| compound | space group | functional | net moment [μB per atom] |
|---|---|---|---|
| lithium tantalate (LiTaO₃) | R-3c, No. 167 | r²SCAN+rVV10 | 0.00 |
| Mn2Ge | P63/mmc | r²SCAN | 0.00 |
| Sb2Te2S | R-3m | r²SCAN+D4 | 0.00 |
| Ni1 P4 Pd2 S2 | P2₁/c, No. 14 | r²SCAN+rVV10 | 0.00 |
| As2O5 | P21/c | HSE | 0.00 |
| ordered BeTe₀.₈Se₀.₂ | I-4, No. 82 | r²SCAN+rVV10 | 0.00 |
| Ag1 Al1 P4 Si2 | I-42m, No. 121 | HSE06+D3 | 0.00 |
| Na1 O6 Pb2 Re1 | Pa-3, No. 205 | r²SCAN | 0.00 |